Simulation summary

Calculations on a Co_i center in beta-MoSi2 with r²SCAN with HSE06 band edges (remark: a lower state may be missing; this method missed its lab check) yield a maximum stable charge state of 0.00 e and a lowest stable charge state q of -1 e.

With HSE06, we obtain for interstitial F in 2H-WS2 (P63/mmc) (remark: a lower state may be missing; this method missed its lab check) a maximum stable charge state of 0.00 e and a lowest stable charge state q of -1 e.